DFT results

β-In2S3(001) covered by kesterite CZTS(001) / r²SCAN+rVV10 / closest atomic contact across the interface: 2.36 Å / interfacial dipole: -0.295 eV